Calculated properties

With N12, we obtain for orthorhombic CsKAc₂Cl₈ in Imma (remark: doubtful: it includes the strain energy of another functional's geometry) an energy of mixing from KAcCl4 and CsAcCl4 in the Fd-3m structure of -1.266 meV/atom.